Calculated properties

[HSE06 ΔSCF on r²SCAN+rVV10 geometries] bare (100)-oriented germanium surface with asymmetric dimers in a primitive (2×2) pattern, N atom (bonded to 2 C and Hf) of intact adsorbed HfCp(NMe2)3, adsorbate coverage of 0.78 per nm² (remark: not checked against measurements; partly dissociated, with a bond stretched by over 18%): core-level N 1s binding-energy shift (relative to N bonded to 2 C and Hf in gaseous HfCp(NMe2)3, a mean over 3 such atoms) = 0.06 eV
[HSE06 on r²SCAN geometries] amorphous In-Ga-Zn oxide (In:Ga:Zn = 1:2:1), O atom (bonded to 2 In and 1 Ga; 3.55 Å from the defect) at an O vacancy holding two H (charge 0; as two H on metals; the missing O was bonded to 2 Ga and 1 Zn; nearest metals Zn at 1.7 Å, Ga at 1.9 Å, Ga at 2.1 Å, Ga at 3.1 Å and Zn at 3.3 Å) (remark: such values missed their lab check; a learned potential made the glass): quadrupole coupling C_Q of ¹⁷O = 4.90 MHz
[r²SCAN+rVV10] a bilayer of SnSSe (S-Sn-Se from the bottom) on SnSSe (Se-Sn-S from the bottom) in AcB CbA stacking, sites lettered from the bottom, anions in capitals (remark: not checked against measurements): interlayer spacing between the facing atomic planes = 3.089 Å, interlayer shear mode of rigid layers = 15.2 cm-1, interlayer breathing mode of rigid layers = 28.5 cm-1
[ωB97M-V/SMD//B3LYP-D4] first activated complex formed as HF splits the tantalum–oxygen bond of TaO(OH)2-OTaO(OH)2 (a cluster mimicking Ta2O5) in aqueous solution, 3 further explicit waters, etchant at 1 mol/L, a path on which the metal first binds the new group; at this point: Ta-F forms: Ta-O Wiberg bond order (bond to the leaving group) = 0.74, Ta-F Wiberg bond order (forming bond) = 0.05
[r²SCAN+rVV10] one Ne atom on free-standing graphene with a trivacancy, translocation transition state (remark: the spin state depends on the k-mesh): net spin moment = 0.00 μB, size of the largest atomic moment that opposes the main one (in its PAW sphere) = 0.14 μB, size of the largest atomic moment (in its PAW sphere) = 0.59 μB
[r²SCAN with a full core hole] amorphous In-Zn oxide (In:Zn = 1:2), O atom (of a hydroxyl; neighbours Zn at 2.11 Å (which has 5 O), Zn at 2.13 Å (4 O), In at 2.32 Å (5 O); H at 0.989 Å; 0.99 Å from the defect) at interstitial H (charge +1; as a hydroxyl; nearest metals Zn at 2.4 Å, Zn at 2.5 Å, Zn at 2.6 Å, In at 2.7 Å and Zn at 3.0 Å) (remark: such values missed their lab check; a learned potential made the glass): shift of the onset of the O K-edge absorption (relative to the same atom without the defect) = 1.72 eV, shift of the centroid of the O K-edge absorption (relative to the same atom without the defect) = 1.00 eV
[HISS] O vacancy near the interface of ZrO2 on SiO2 on Si(001), d = 1.8 Å on the amorphous ZrO2 side of interface 3 (second SiO2/ZrO2 interface), coordinated by 3 Zr (remark: one site in one model; a lower structure may be missing; the same calculation in HSE06 missed its lab check): effective correlation energy U (charge +1) = 0.31 eV
[DD-PBE0 on HSE06 geometries] rutile (O2Ti), V_O–Mg_Ti center, charge +1, spin 1/2, about C1 symmetry, nucleus: Ti with 6 O at 1.87 to 2.10 Å, 4.54 Å from the atom with the most spin, mean of 2 alike (remark: this charge is never the stable one): isotropic ⁴⁷Ti hyperfine coupling a = -0.15 MHz, axial ⁴⁷Ti hyperfine coupling b (A∥ = a + 2b) = -0.27 MHz, quadrupole coupling eQVzz/h of ⁴⁷Ti = -19.2 MHz, net spin on the atom (in its Voronoi cell) = 0.000 electrons
[DD-r²SCAN] cubic Sc2O3 (Ia-3), Al on Sc's site next to a vacancy of Sc, in its lowest form at each charge (remark: not checked against measurements): relaxation volume (charge 0) = -4.9 Å³
[r²SCAN+rVV10] HBr on GaN(0001) with Cl:top-Ga = 3:4, molecular adsorbate, areal density 0.95 nm⁻² (remark: the slab has an unscreened polarization field): net Bader charge on the adsorbate = 0.00 e, vacuum level shift on adsorption = 0.25 eV
[r²SCAN] amorphous ternary oxide containing indium and gallium in a mole ratio of 1 to 2, Ga atom (bonded to 5 O; 2.39 Å from the defect) at an O vacancy holding two H (charge +2; as one H on metal and a hydroxyl; the missing O was bonded to 2 In and 1 Ga; nearest metals Ga at 1.9 Å, In at 2.7 Å, Ga at 3.0 Å, Ga at 3.2 Å and In at 3.4 Å) (remark: such values missed their lab check; a learned potential made the glass): quadrupole coupling C_Q of ⁷¹Ga = 20.5 MHz, field-gradient asymmetry η = 0.45
[HSE06-D3(BJ)//r²SCAN+rVV10 with a ωB97M-V cluster correction] dried amorphous SiO2, with strained, exposed Si and 1.4 free OH per nm², reaction O-H* + InMe3 → O-InMe2* + CH4 (first ligand exchange), 1.45 nm² cell (remark: not checked against measurements; may bind too strongly, as part of the slab is held; one patch of a glass that a learned potential made): adsorption energy before reaction (negative if bound) = -0.93 eV
[binary-encounter-Bethe (BEB) theory on G0W0 levels//ωB97X-D3(BJ)] gaseous IrO2Cl, name: chlorodioxoiridium (remark: not checked against measurements): peak total electron-impact ionization cross section = 11.2 Å², electron energy at the peak of the ionization cross section = 84 eV
[r²SCAN] cubic AlIr (Pm-3m), Ti diffusion by exchange with a vacancy, on the Al sublattice, in a pair with one Al vacancy (remark: this method missed its lab check; the ideal crystal is unstable in this method): activation energy of diffusion at a fixed vacancy concentration = 3.43 eV
[HSE06] monoclinic O2Zr (P2_1/c), O_i–Hf_Zr center, charge -1, spin 1/2, about C1 symmetry, nucleus: O with 2 O at 2.04 to 2.33 Å and 3 Zr at 2.11 to 2.35 Å, part of the defect and with the most spin (remark: this charge is never the stable one): principal ¹⁷O hyperfine value (smallest in size) = 40.6 MHz, principal ¹⁷O hyperfine value (middle in size) = 41.4 MHz, principal ¹⁷O hyperfine value (largest in size) = -251 MHz, core-polarization part of the isotropic ¹⁷O hyperfine coupling = 85.4 MHz
[LAK on r²SCAN+rVV10 geometries] γ-InSe:Cd (R3m) with 3.12% of In replaced by Cd (5.3 × 10^20 cm^-3), bulk van der Waals crystal, ordered neutral dopants on the site next to 3 Se and 1 In in the layer's lower half along z, lattice fixed at undoped-host r2SCAN+rVV10 values, 3m site, without spin-orbit coupling (remark: not checked against measurements; another form is close in energy, and other methods may prefer it): dopant scattering potential for holes (rms matrix element times cell volume, between states 0.52 Å⁻¹ apart and 0.36 eV from the band edge) = 130 eV Å³
[r²SCAN+rVV10] a 5-atom Al cluster on monolayer 1T-SnS2, lowest form found, unreacted with the surface (remark: this method missed its lab check; a larger cell may hold a lower, longer shape; rests on an intact structure that is metastable against reacting with the surface): energy per atom relative to the bulk metal = 0.93 eV, binding energy per atom against free atoms (positive if bound) = 2.81 eV, energy to split into adsorbed clusters of 3 and 2 atoms = 0.73 eV
[DD-PBE0 on HSE06 geometries] bixbyite In2O3 (Ia-3), Os on In's site, charge +3, spin 1, on the In site with 6 O at a mean 2.19 Å, about C2 symmetry, nucleus: In with 6 O at 2.10 to 2.38 Å, 3.92 Å from the atom with the most spin, mean of 2 alike: quadrupole coupling eQVzz/h of ¹¹⁵In = -176 MHz, net spin on the atom (in its Voronoi cell) = 0.001 electrons
[HSE06 ΔSCF on r²SCAN+rVV10 geometries] hydroxyl-covered monoclinic HfO2(-111) with OH densities of 2.3 nm⁻² (terminal) and 2.3 nm⁻² (bridging), O atom (in HOZn; bonded to H and Zn, and to Hf of the surface) of the adsorbed product of the step O-ZnEt* + H2O → O-Zn(OH)* + C2H6 (earlier: ZnEt2 binds at O-H and loses Et as C2H6), adsorbate coverage of 0.76 per nm² (remark: its lab check passed, but had no case like this; the product may have lower forms): core-level O 1s binding energy (from the vacuum level of the adsorbate-free surface, calibrated to one measured line) = 536.81 eV, core-level O 1s binding-energy shift (relative to the substrate's own line) = 1.61 eV
[DD-PBE0 on HSE06 geometries] rutile GeO2 (P4_2/mnm), Si_Ge–As_Ge center, charge 0, spin 1/2, about C2v symmetry, nucleus: O with 2 Ge at 1.86 to 1.88 Å and 1 As at 1.95 Å, 1.95 Å from the atom with the most spin, mean of 2 alike (remark: this charge is never the stable one): isotropic ¹⁷O hyperfine coupling a = -116 MHz, axial ¹⁷O hyperfine coupling b (A∥ = a + 2b) = -11.4 MHz, quadrupole coupling eQVzz/h of ¹⁷O = 8.14 MHz, net spin on the atom (in its Voronoi cell) = 0.074 electrons
[LAK on r²SCAN geometries] amorphous 1:1:4 indium-gallium-zinc oxide, Zn atom (bonded to 6 O; to 5 O without the defect; 2.76 Å from the defect) at interstitial H (charge -1; as a hydroxyl; nearest metals Zn at 2.5 Å, Zn at 2.7 Å, Zn at 2.8 Å, Zn at 2.8 Å and Ga at 3.0 Å) (remark: such values missed their lab check; a learned potential made the glass; metals trap two of the electrons, and in HSE06 such forms are almost never as stable as charge +1): quadrupole coupling C_Q of ⁶⁷Zn = 22.4 MHz
[RPBE//rev-vdW-DF2] Langmuir–Hinshelwood step MoO2Br2* + B* → MoO2Br* + BBr* on the (321) surface of Mo precovered with 16.2 B per nm², cell cross-section 1.11 nm^2 (remark: the search may have missed a lower arrangement of the layer): energy of the transition state less that on the clean surface, both relative to the gas = 2.35 eV
[r²SCAN+rVV10] 4-atom magnesium cluster on the (111) surface of iridium, unreacted adsorbed state (remark: this method missed its lab check): energy of the heaped or upright form less the flat-lying form = 1.95 eV
[RPBE] W monomer on a monolayer of Ir strained pseudomorphically to Rh(111) (remark: not checked against measurements; the added element's arrangement is assumed): hopping diffusion barrier in the easiest direction = 0.579 eV